Relaxed structures from a DFT study of a Si vacancy near the interface of Si3N4 on Si(111)

They can include metastable forms and reference structures, such as a clean host or a free molecule. Learned potentials proposed many of the starting structures, and made any amorphous part.

A periodic cell (H25N83Si171), relaxed in HSE06:
279
Lattice="11.5491 0 0 0 13.3358 0 -0.9832 0.6514 26.3475" pbc="T T T"
Si 1.587 3.375 0.502
Si 7.407 6.485 0.464
Si 11.108 6.67 0.497
Si 3.589 6.905 0.576
Si 11.206 0.3 0.727
Si 5.257 3.585 0.702
Si 1.763 10.164 0.665
Si 5.677 10.195 0.711
Si 3.472 0.171 0.763
Si 9.299 10.217 0.943
Si 9.321 3.373 1.004
Si 7.468 0.178 1.155
Si 1.61 5.672 1.198
Si 11.293 8.98 1.282
Si 7.452 8.833 1.404
Si 5.417 5.738 1.544
Si 3.668 9.082 1.454
Si 1.551 12.38 1.488
Si 3.46 2.366 1.564
Si 7.234 2.472 1.623
Si 9.275 5.64 1.635
Si 5.446 12.391 1.55
Si 11.297 2.395 1.723
Si 9.41 12.408 1.806
Si 1.602 5.665 3.677
Si 11.284 8.978 3.739
Si 3.605 9.019 3.813
Si 7.408 8.961 3.812
Si 3.501 2.364 3.906
Si 5.453 5.713 3.917
Si 1.587 12.368 3.861
Si 5.442 12.386 3.892
Si 7.328 2.402 3.969
Si 11.248 2.363 4.033
Si 9.236 5.667 4
Si 9.386 12.371 4.09
Si 1.662 7.873 4.549
Si 3.496 4.588 4.632
Si 9.348 7.918 4.649
Si 3.53 11.236 4.598
Si 7.379 11.234 4.618
Si 1.614 1.231 4.739
Si 5.423 1.268 4.71
Si 11.232 4.611 4.663
Si 5.486 7.923 4.697
Si 11.29 11.179 4.693
Si 9.275 1.285 4.765
Si 7.284 4.561 4.866
Si 1.668 7.854 6.946
Si 3.541 11.202 6.935
Si 3.461 4.546 7.015
Si 11.153 4.593 7.023
Si 9.317 7.899 7.014
Si 11.271 11.228 7.034
Si 7.362 11.272 6.998
Si 1.613 1.241 7.08
Si 5.408 1.238 7.059
Si 9.271 1.264 7.115
Si 5.48 7.91 7.053
Si 7.194 4.492 7.286
Si 1.65 10.085 7.715
Si 9.296 10.151 7.729
Si 1.514 3.494 7.821
Si 3.583 6.741 7.832
Si -0.277 6.807 7.768
Si 7.379 6.775 7.844
Si 5.46 10.15 7.807
Si 3.533 13.386 7.761
Si 11.227 13.481 7.835
Si 9.238 3.472 7.91
Si 7.328 13.5 7.894
Si 5.154 3.323 8.141
Si 1.749 10.13 10.032
Si 9.328 10.247 10.05
Si -0.177 6.866 10.11
Si 3.619 13.507 10.079
Si 1.662 3.528 10.179
Si 3.774 6.616 10.204
Si 7.471 6.819 10.183
Si 5.505 10.195 10.168
Si -0.266 13.541 10.201
Si 7.305 0.343 10.291
Si 9.363 3.505 10.27
Si 3.813 2.507 10.445
Si -0.242 9.136 10.715
Si 3.633 8.924 10.842
Si 1.711 12.379 10.839
Si 9.446 5.768 10.885
Si 7.459 9.079 10.859
Si 9.307 12.476 10.888
Si 1.734 5.756 11.002
Si -0.246 2.43 11.114
Si 5.452 12.405 11.094
Si 5.784 5.512 11.2
Si 7.383 2.632 11.255
Si 3.801 2.47 12.887
Si -0.24 9.115 13.002
Si 9.4 5.829 13.207
Si 3.515 9.053 13.152
Si 7.437 9.12 13.17
Si 9.402 12.389 13.205
Si 1.711 12.47 13.163
Si 1.819 5.824 13.39
Si -0.22 2.594 13.531
Si 5.417 12.361 13.524
Si 5.679 5.769 13.592
Si 7.555 2.363 13.663
Si 1.805 1.425 13.841
Si 9.406 8.076 13.879
Si -0.169 11.294 13.875
Si 3.718 4.518 14.045
Si 5.482 8.132 14.012
Si 7.469 11.295 14.007
Si 1.561 8.083 14.072
Si -0.206 5.059 14.215
Si 3.417 11.145 14.156
Si 9.613 1.093 14.307
Si 5.399 1.273 14.281
Si 7.69 4.691 14.386
H 7.632 11.105 15.479
N 2.087 1.46 15.56
N 3.582 3.896 15.639
N 9.709 8.236 15.597
N 5.423 8.742 15.63
N 0.17 11.246 15.612
H 7.155 2.165 15.8
N -0.503 5.884 15.835
N 1.061 8.451 15.79
N 3.024 10.478 15.799
N 9.887 13.605 15.867
N 4.856 1.274 16.015
H 9.401 9.125 15.976
H 1.7 0.71 16.131
N 8.142 4.834 16.074
Si 3.414 2.261 16.242
H 6.193 8.436 16.218
Si -0.395 7.632 16.315
Si 1.348 10.13 16.308
Si 4.324 9.602 16.626
H -0.259 3.189 16.701
Si 9.767 5.022 16.668
Si -0.549 12.417 16.662
N 7.22 2.256 16.811
N 10.316 3.399 16.872
Si 4.054 4.398 17.247
Si 8.797 13.38 17.203
Si 7.143 3.949 17.271
N 7.075 13.024 17.269
Si 5.987 1.169 17.353
N 5.658 4.604 17.49
H 3.246 7.656 17.498
H 8.219 7.863 17.535
H 2.023 5.449 17.641
H 3.546 12.432 17.59
N 5.242 10.589 17.687
N 9.705 11.926 17.672
N 0.713 13.07 17.692
N 3.284 2.868 17.835
N 3.679 8.529 17.784
N 2.959 5.525 18.019
N 10.867 8.174 18.043
N 1.006 10.422 18.01
Si 6.638 11.521 18.042
H 0.445 0.619 18.109
N 9.632 5.819 18.188
Si 9.665 2.726 18.299
N 9.407 1.052 18.446
Si 9.309 7.443 18.407
N 7.875 10.372 18.527
N 3.246 12.164 18.52
N 8.198 3.627 18.655
Si 1.579 11.948 18.701
N 5.149 1.439 18.988
H 10.133 5.39 18.954
Si 0.108 9.358 19.034
Si 9.266 11.228 19.14
H 0.171 3.517 19.187
Si 4.479 11.167 19.19
Si 4.45 8.393 19.295
Si 3.775 2.565 19.413
N 6.143 8.122 19.369
H 7.343 1.087 19.54
N -0.586 2.903 19.452
N 5.915 12.076 19.489
Si 3.089 5.582 19.731
Si 7.362 9.261 19.672
Si 8.702 0.677 19.948
H 1.676 1.671 19.915
N 8.491 7.789 19.994
N 10.363 10.164 20.007
N 3.711 7.135 20.134
N 4.078 4.166 20.247
Si 7.805 4.186 20.185
Si 5.595 13.598 20.157
N 6.619 5.423 20.292
N 1.201 9.011 20.347
N 4.142 9.82 20.266
N 8.609 12.336 20.316
N 1.514 11.972 20.435
N 2.458 2.002 20.473
N 1.538 6.109 20.539
Si 6.842 7.023 20.471
Si 2.212 7.693 20.829
H 9.087 7.897 20.82
Si 10.379 3.162 21.02
N 9.293 4.53 20.951
N 9.175 1.824 21.164
N 6.78 3.248 21.233
Si 5.512 4.419 21.214
N 7.213 9.938 21.21
N 4.38 12.96 21.247
Si 1.367 10.494 21.368
N 6.572 0.668 21.561
Si 2.776 12.518 21.604
Si 7.749 11.55 21.706
N 0.34 3.918 21.8
Si 10.222 10.101 21.785
Si 0.671 5.579 21.912
Si 7.613 1.969 21.975
Si 3.771 9.655 22.029
N 6.537 7.36 22.143
Si 2.078 1.98 22.192
N 2.748 10.946 22.329
N 2.728 8.268 22.379
Si 9.434 5.041 22.54
N -0.832 6.204 22.548
Si 6.607 8.984 22.539
N 0.157 10.433 22.52
N 9.128 11.166 22.597
Si 5.493 13.145 22.558
N 2.429 13.693 22.743
N 9.617 8.697 22.762
N 5.189 4.989 22.864
N 6.536 11.899 22.995
H 2.616 5.502 23.102
N 5.084 9.56 23.057
N 0.605 1.926 23.188
N 3.33 2.703 23.245
N 8.058 5.516 23.33
N 1.695 5.892 23.285
N 9.949 3.614 23.414
Si 6.459 6.115 23.387
Si 0.098 3.526 23.498
N 7.806 1.907 23.674
Si 10.479 7.476 23.673
Si 1.972 7.549 23.778
Si 8.906 9.924 23.786
Si 3.294 1.084 24.014
Si 4.394 3.858 24
N 4.959 13.911 24
N 0.423 8.208 24.144
N 7.288 9.542 24.072
Si 5.949 10.663 24.063
Si 0.184 9.943 24.18
Si 6.349 1.529 24.56
Si 9.119 2.671 24.594
Si 0.585 1.708 24.895
N 5.594 2.986 24.879
N 10.164 10.161 24.912
Si 8.343 5.702 25.014
H 3.892 7.967 24.991
H 2.011 11.193 24.986
N 0.624 3.484 25.17
H 6.275 3.657 25.227
N 6.721 6.449 25.158
N 9.668 6.874 25.154
N 2.951 7.642 25.183
H 4.943 12.249 25.222
H 3.361 5.562 25.324
N 1.118 10.823 25.28
H 10.125 11.082 25.33
N 2.157 0.985 25.372
N 10.346 1.469 25.353
N 3.871 4.691 25.392
N 5.066 11.249 25.38
N 8.527 4.036 25.605
H 7.649 13.329 25.616
N 7.052 0.768 25.871
H 8.128 11.248 25.852

A periodic cell (H25N83Si171, net moment 2 μB), relaxed in HSE06:
279
Lattice="11.5491 0 0 0 13.3358 0 -0.9832 0.6514 26.3475" pbc="T T T"
Si 1.591 3.377 0.503
Si 7.409 6.486 0.463
Si 11.112 6.669 0.496
Si 3.591 6.906 0.578
Si 11.21 0.301 0.726
Si 5.26 3.586 0.704
Si 1.765 10.166 0.663
Si 5.676 10.198 0.712
Si 3.476 0.175 0.767
Si 9.299 10.22 0.935
Si 9.324 3.373 1.006
Si 7.471 0.18 1.155
Si 1.614 5.672 1.204
Si 11.292 8.983 1.273
Si 7.453 8.833 1.397
Si 5.42 5.739 1.545
Si 3.668 9.084 1.453
Si 1.555 12.382 1.487
Si 3.465 2.37 1.572
Si 7.237 2.473 1.625
Si 9.279 5.641 1.633
Si 5.449 12.395 1.554
Si 11.302 2.395 1.723
Si 9.413 12.409 1.801
Si 1.612 5.667 3.686
Si 11.282 8.984 3.727
Si 3.603 9.025 3.812
Si 7.409 8.96 3.801
Si 3.513 2.369 3.918
Si 5.46 5.716 3.918
Si 1.593 12.373 3.859
Si 5.448 12.392 3.898
Si 7.337 2.405 3.97
Si 11.259 2.363 4.032
Si 9.248 5.668 3.996
Si 9.39 12.374 4.084
Si 1.654 7.883 4.541
Si 9.35 7.919 4.638
Si 3.534 11.243 4.599
Si 7.386 11.23 4.606
Si 1.625 1.234 4.742
Si 5.436 1.273 4.728
Si 3.509 4.594 4.651
Si 11.242 4.61 4.664
Si 5.485 7.929 4.688
Si 11.293 11.185 4.684
Si 9.284 1.286 4.76
Si 7.297 4.567 4.861
Si 1.649 7.873 6.934
Si 3.545 11.216 6.936
Si 3.481 4.56 7.042
Si 11.171 4.59 7.024
Si 5.472 7.924 7.041
Si 9.318 7.9 7.001
Si 11.273 11.238 7.022
Si 7.372 11.26 6.982
Si 1.63 1.246 7.083
Si 5.432 1.246 7.085
Si 9.287 1.261 7.107
Si 7.221 4.507 7.277
Si 1.647 10.104 7.71
Si 9.307 10.146 7.719
Si 1.535 3.497 7.829
Si -0.285 6.805 7.764
Si 3.561 6.777 7.812
Si 7.371 6.792 7.829
Si 5.461 10.158 7.8
Si 3.549 13.397 7.772
Si 11.242 13.488 7.836
Si 9.253 3.467 7.903
Si 7.356 13.475 7.879
Si 5.203 3.347 8.151
Si 1.699 10.203 10.027
Si 9.362 10.189 10.039
Si -0.233 6.824 10.109
Si 3.657 13.526 10.091
Si 1.708 3.531 10.184
Si 3.619 6.795 10.179
Si 7.419 6.852 10.165
Si 5.491 10.194 10.162
Si -0.254 13.567 10.203
Si 9.372 3.484 10.263
Si 7.4 13.476 10.273
Si 3.865 2.526 10.474
Si -0.237 9.091 10.713
Si 3.556 9.037 10.839
Si 7.454 9.094 10.847
Si 1.714 12.433 10.842
Si 9.36 5.75 10.885
Si 9.39 12.376 10.889
Si 1.685 5.756 11.002
Si -0.224 2.455 11.11
Si 5.462 12.374 11.1
Si 5.552 5.865 11.186
Si 7.622 2.259 11.287
Si 3.811 2.465 12.906
Si -0.247 9.105 13.001
Si 9.39 5.825 13.201
Si 3.5 9.062 13.153
Si 7.43 9.11 13.159
Si 9.409 12.371 13.209
Si 1.707 12.471 13.169
Si 1.804 5.821 13.388
Si -0.222 2.59 13.53
Si 5.42 12.344 13.531
Si 5.642 5.783 13.587
Si 7.576 2.308 13.681
Si 1.803 1.423 13.847
Si 9.396 8.069 13.877
Si -0.168 11.282 13.882
Si 3.701 4.516 14.047
Si 5.469 8.136 14.013
Si 7.471 11.279 14.009
Si 1.552 8.078 14.074
Si -0.217 5.049 14.207
Si 3.411 11.144 14.167
Si 9.62 1.075 14.32
Si 5.4 1.253 14.288
Si 7.678 4.672 14.349
H 7.638 11.087 15.481
N 2.084 1.456 15.566
N 3.576 3.892 15.642
N 9.702 8.233 15.595
N 5.424 8.769 15.622
N 0.171 11.232 15.617
H 7.167 2.142 15.807
N -0.52 5.88 15.822
N 1.058 8.442 15.794
N 3.019 10.48 15.811
N 9.899 13.587 15.875
N 4.854 1.264 16.02
N 8.12 4.82 16.044
H 9.399 9.126 15.97
H 1.707 0.698 16.133
Si 3.413 2.256 16.246
H 6.202 8.469 16.202
Si -0.402 7.626 16.312
Si 1.348 10.12 16.314
Si 9.743 5.02 16.646
Si 4.323 9.607 16.631
H -0.275 3.196 16.687
Si -0.543 12.403 16.669
N 7.212 2.253 16.817
N 10.299 3.4 16.86
Si 4.047 4.397 17.249
Si 8.804 13.367 17.207
Si 7.132 3.948 17.262
N 7.079 13.018 17.272
Si 5.986 1.162 17.359
N 5.65 4.608 17.489
H 3.248 7.654 17.497
H 8.208 7.889 17.534
H 2.015 5.446 17.646
H 3.546 12.427 17.597
N 5.242 10.588 17.695
N 9.711 11.918 17.681
N 0.719 13.06 17.695
N 3.284 2.865 17.838
N 3.682 8.526 17.784
N 2.953 5.522 18.021
N 10.863 8.168 18.044
N 1.005 10.415 18.017
Si 6.639 11.518 18.048
H 0.458 0.615 18.102
N 9.602 5.824 18.163
Si 9.656 2.726 18.291
N 9.405 1.051 18.445
Si 9.297 7.449 18.398
N 7.875 10.37 18.534
N 3.248 12.16 18.527
N 8.191 3.63 18.648
Si 1.581 11.941 18.707
H 10.087 5.384 18.934
N 5.147 1.435 18.992
Si 0.105 9.35 19.038
Si 9.267 11.223 19.148
H 0.16 3.528 19.172
Si 4.481 11.165 19.198
Si 4.45 8.39 19.297
Si 3.775 2.561 19.416
N -0.592 2.909 19.439
N 6.143 8.121 19.372
H 7.343 1.083 19.543
N 5.917 12.074 19.495
Si 3.087 5.58 19.732
Si 7.362 9.259 19.676
Si 8.702 0.675 19.948
H 1.672 1.679 19.916
N 8.489 7.785 19.993
N 10.361 10.157 20.012
N 3.711 7.132 20.135
N 4.076 4.163 20.249
Si 7.8 4.186 20.181
Si 5.595 13.595 20.162
N 6.615 5.422 20.292
N 4.142 9.816 20.271
N 8.611 12.335 20.321
N 1.2 9.006 20.351
N 1.514 11.967 20.441
N 2.457 1.998 20.476
N 1.538 6.106 20.539
Si 6.841 7.021 20.473
Si 2.212 7.689 20.831
H 9.091 7.889 20.816
N 9.289 4.531 20.947
Si 10.377 3.165 21.009
N 9.175 1.826 21.161
N 6.779 3.246 21.231
Si 5.51 4.417 21.215
N 7.214 9.936 21.214
N 4.38 12.956 21.253
Si 1.367 10.489 21.372
N 6.572 0.667 21.564
Si 2.776 12.514 21.61
Si 7.75 11.548 21.71
N 0.334 3.917 21.795
Si 10.221 10.096 21.79
Si 0.668 5.576 21.909
Si 7.614 1.969 21.974
Si 3.771 9.65 22.034
N 6.538 7.358 22.146
Si 2.081 1.975 22.195
N 2.747 10.941 22.333
N 2.728 8.262 22.381
Si 9.433 5.039 22.538
N -0.834 6.204 22.545
Si 6.608 8.981 22.543
N 0.157 10.428 22.523
N 9.129 11.164 22.601
Si 5.494 13.143 22.562
N 2.431 13.689 22.749
N 9.615 8.694 22.767
N 5.189 4.988 22.866
N 6.538 11.897 22.999
H 2.612 5.495 23.102
N 5.085 9.557 23.061
N 0.609 1.928 23.189
N 3.333 2.701 23.246
N 8.058 5.512 23.331
N 1.691 5.887 23.285
N 9.95 3.616 23.416
Si 6.46 6.113 23.389
Si 0.098 3.527 23.497
N 7.809 1.907 23.673
Si 10.479 7.472 23.673
Si 1.97 7.543 23.78
Si 8.907 9.922 23.791
Si 3.297 1.083 24.018
Si 4.395 3.856 24.001
N 4.962 13.911 24.003
N 0.423 8.204 24.146
N 7.288 9.54 24.077
Si 5.949 10.662 24.066
Si 0.185 9.939 24.182
Si 6.352 1.53 24.561
Si 9.121 2.671 24.594
Si 0.589 1.711 24.896
N 5.596 2.987 24.88
N 10.166 10.16 24.914
Si 8.344 5.698 25.014
H 3.892 7.96 24.99
H 2.014 11.189 24.983
N 0.626 3.486 25.17
H 6.278 3.658 25.227
N 6.723 6.446 25.158
N 9.67 6.869 25.154
N 2.951 7.637 25.185
H 4.945 12.252 25.222
H 3.36 5.56 25.326
N 1.12 10.822 25.278
H 10.129 11.084 25.326
N 2.161 0.989 25.376
N 10.349 1.47 25.352
N 3.872 4.689 25.394
N 5.065 11.251 25.381
N 8.528 4.033 25.606
H 7.654 13.332 25.616
H 8.127 11.255 25.845
N 7.056 0.771 25.871

A periodic cell (H25N83Si171, charge -1, net moment 1 μB), relaxed in HSE06:
279
Lattice="11.5491 0 0 0 13.3358 0 -0.9832 0.6514 26.3475" pbc="T T T"
Si 1.588 3.375 0.506
Si 7.407 6.486 0.466
Si 11.109 6.669 0.5
Si 3.589 6.904 0.58
Si 11.209 0.3 0.73
Si 5.258 3.585 0.707
Si 1.762 10.163 0.668
Si 5.676 10.195 0.713
Si 3.475 0.173 0.767
Si 9.299 10.217 0.944
Si 9.321 3.372 1.008
Si 7.469 0.179 1.157
Si 1.61 5.671 1.208
Si 11.292 8.979 1.292
Si 7.451 8.833 1.408
Si 3.667 9.082 1.459
Si 1.554 12.381 1.492
Si 3.462 2.368 1.575
Si 7.235 2.472 1.631
Si 9.275 5.639 1.638
Si 5.418 5.738 1.55
Si 5.448 12.391 1.555
Si 11.298 2.394 1.728
Si 9.41 12.409 1.809
Si 1.604 5.666 3.69
Si 11.28 8.98 3.744
Si 3.602 9.022 3.819
Si 7.406 8.96 3.815
Si 3.508 2.367 3.92
Si 5.456 5.714 3.924
Si 1.589 12.371 3.865
Si 5.445 12.389 3.899
Si 7.331 2.405 3.977
Si 11.252 2.363 4.039
Si 9.238 5.664 4.005
Si 9.386 12.375 4.093
Si 3.5 4.593 4.65
Si 1.656 7.878 4.555
Si 3.531 11.239 4.606
Si 7.381 11.232 4.622
Si 1.619 1.233 4.748
Si 5.43 1.268 4.728
Si 11.234 4.61 4.675
Si 5.483 7.925 4.702
Si 9.345 7.915 4.653
Si 11.29 11.184 4.695
Si 9.278 1.288 4.773
Si 7.287 4.563 4.88
Si 3.542 11.211 6.944
Si 3.473 4.554 7.034
Si 11.155 4.586 7.038
Si 1.657 7.862 6.951
Si 9.31 7.894 7.018
Si 11.269 11.235 7.034
Si 7.366 11.271 7.002
Si 1.622 1.245 7.09
Si 5.423 1.245 7.08
Si 9.272 1.266 7.123
Si 5.473 7.914 7.056
Si 7.198 4.495 7.301
Si 1.645 10.097 7.717
Si 9.3 10.146 7.728
Si 1.526 3.498 7.831
Si -0.285 6.803 7.774
Si 3.567 6.761 7.837
Si 5.46 10.153 7.81
Si 3.544 13.394 7.774
Si 11.232 13.488 7.843
Si 9.238 3.469 7.934
Si 7.369 6.781 7.856
Si 7.34 13.488 7.91
Si 5.168 3.332 8.168
Si 1.721 10.181 10.036
Si 9.35 10.213 10.048
Si -0.214 6.833 10.119
Si 3.653 13.534 10.093
Si 1.708 3.521 10.186
Si 3.712 6.721 10.209
Si 7.409 6.826 10.197
Si 5.499 10.198 10.173
Si -0.259 13.562 10.211
Si 7.381 0.268 10.311
Si 9.326 3.467 10.3
Si 3.886 2.542 10.451
Si -0.238 9.105 10.709
Si 3.585 8.99 10.833
Si 7.458 9.079 10.845
Si 1.718 12.423 10.836
Si 9.38 5.746 10.875
Si 9.35 12.419 10.88
Si 1.715 5.757 10.99
Si -0.238 2.459 11.099
Si 5.638 5.592 11.148
Si 5.475 12.396 11.088
Si 7.348 2.506 11.23
Si 3.815 2.471 12.888
Si -0.246 9.108 12.998
Si 3.509 9.057 13.148
Si 9.389 5.823 13.195
Si 7.429 9.113 13.158
Si 9.406 12.383 13.201
Si 1.709 12.475 13.163
Si 1.813 5.816 13.38
Si -0.225 2.586 13.518
Si 5.42 12.356 13.52
Si 7.571 2.326 13.634
Si 5.66 5.781 13.556
Si 1.807 1.432 13.834
Si 9.397 8.068 13.87
Si -0.17 11.288 13.872
Si 3.72 4.52 14.042
Si 5.475 8.121 14.007
Si 7.47 11.285 14.001
Si 1.557 8.076 14.063
Si -0.214 5.049 14.195
Si 3.416 11.145 14.154
Si 9.602 1.09 14.308
Si 5.411 1.267 14.277
Si 7.673 4.67 14.35
H 7.634 11.097 15.475
N 2.084 1.464 15.558
N 3.585 3.895 15.64
N 9.703 8.233 15.593
N 5.424 8.762 15.619
N 0.17 11.234 15.612
H 7.187 2.147 15.799
N -0.513 5.881 15.821
N 1.06 8.443 15.79
N 3.021 10.481 15.805
N 9.897 13.595 15.87
N 4.855 1.266 16.018
H 9.409 9.132 15.96
H 1.712 0.701 16.119
N 8.123 4.826 16.05
Si 3.416 2.258 16.237
H 6.201 8.463 16.201
Si -0.399 7.625 16.302
Si 1.349 10.122 16.304
Si 9.748 5.022 16.64
Si 4.324 9.606 16.621
H -0.278 3.183 16.665
Si -0.545 12.409 16.657
N 7.221 2.252 16.811
N 10.305 3.403 16.865
Si 4.054 4.393 17.244
Si 8.805 13.374 17.201
Si 5.988 1.167 17.347
Si 7.139 3.946 17.259
N 7.08 13.021 17.273
N 5.655 4.596 17.505
H 3.248 7.658 17.492
H 8.206 7.882 17.533
H 2.024 5.452 17.638
H 3.547 12.429 17.594
N 5.244 10.587 17.691
N 9.712 11.922 17.678
N 0.718 13.059 17.691
N 3.282 2.864 17.836
N 3.683 8.528 17.781
N 2.959 5.521 18.02
N 10.864 8.17 18.042
N 1.008 10.415 18.012
Si 6.64 11.52 18.042
H 0.464 0.618 18.095
N 9.609 5.823 18.163
Si 9.661 2.727 18.29
N 9.409 1.052 18.445
Si 9.301 7.447 18.391
N 7.876 10.372 18.531
N 3.248 12.162 18.524
N 8.196 3.628 18.65
Si 1.581 11.941 18.7
H 10.138 5.401 18.916
N 5.151 1.437 18.99
Si 0.107 9.352 19.031
Si 9.268 11.226 19.142
H 0.166 3.524 19.173
Si 4.482 11.164 19.19
Si 4.45 8.391 19.292
Si 3.778 2.561 19.409
N -0.587 2.906 19.443
N 6.143 8.122 19.372
H 7.345 1.085 19.543
N 5.918 12.073 19.493
Si 3.09 5.579 19.729
Si 7.363 9.259 19.671
Si 8.704 0.677 19.945
H 1.667 1.698 19.913
N 8.49 7.786 19.99
N 10.363 10.16 20.01
N 3.71 7.133 20.133
N 4.077 4.163 20.25
Si 7.804 4.186 20.179
Si 5.596 13.596 20.157
N 6.619 5.422 20.294
N 1.199 9.007 20.349
N 4.142 9.817 20.267
N 8.612 12.336 20.319
N 1.515 11.967 20.436
N 2.458 1.998 20.474
N 1.539 6.106 20.539
Si 6.844 7.022 20.47
Si 2.212 7.69 20.828
H 9.092 7.891 20.811
Si 10.379 3.164 21.009
N 9.291 4.529 20.951
N 9.178 1.824 21.163
N 6.782 3.247 21.231
Si 5.513 4.417 21.213
N 7.214 9.936 21.21
N 4.381 12.959 21.25
Si 1.367 10.49 21.368
N 6.573 0.667 21.563
Si 2.777 12.515 21.604
Si 7.75 11.549 21.705
N 0.335 3.917 21.798
Si 10.222 10.097 21.786
Si 0.67 5.577 21.91
Si 7.616 1.969 21.973
Si 3.772 9.652 22.029
N 6.54 7.358 22.144
Si 2.081 1.974 22.193
N 2.748 10.942 22.329
N 2.729 8.263 22.379
Si 9.434 5.038 22.541
N -0.833 6.203 22.548
Si 6.608 8.982 22.539
N 0.157 10.431 22.521
N 9.128 11.164 22.597
Si 5.494 13.144 22.559
N 2.432 13.689 22.747
N 9.617 8.695 22.764
N 5.191 4.988 22.865
N 6.537 11.897 22.996
H 2.615 5.498 23.1
N 5.085 9.558 23.057
N 0.609 1.926 23.19
N 3.333 2.7 23.246
N 8.06 5.513 23.332
N 1.694 5.888 23.284
N 9.95 3.615 23.419
Si 6.461 6.113 23.388
Si 0.098 3.525 23.498
N 7.81 1.905 23.673
Si 10.479 7.473 23.674
Si 1.972 7.545 23.779
Si 8.907 9.923 23.787
Si 3.296 1.081 24.017
Si 4.395 3.856 24.001
N 4.962 13.91 24.001
N 0.424 8.205 24.142
N 7.288 9.54 24.073
Si 5.949 10.661 24.063
Si 0.184 9.94 24.181
Si 6.353 1.528 24.56
Si 9.121 2.671 24.597
Si 0.588 1.71 24.898
N 5.596 2.985 24.876
N 10.165 10.157 24.91
Si 8.343 5.7 25.017
H 3.892 7.959 24.994
H 2.012 11.186 24.989
N 0.627 3.484 25.171
H 6.275 3.655 25.231
N 6.722 6.447 25.158
N 9.669 6.871 25.155
N 2.95 7.638 25.185
H 4.948 12.249 25.224
H 3.361 5.558 25.326
N 1.117 10.82 25.281
H 10.126 11.071 25.341
N 2.16 0.986 25.375
N 10.348 1.469 25.354
N 3.873 4.688 25.394
N 5.066 11.248 25.379
N 8.525 4.033 25.607
H 7.657 13.334 25.62
N 7.054 0.77 25.871
H 8.13 11.247 25.851
